Calculated properties

Q: What does PBEsol give for a neutral O interstitial (O<sub>i</sub>) in MgH<sub>2</sub> in Imma (72-site supercell)?
A: The largest displacement of a host atom is 1.327 Å.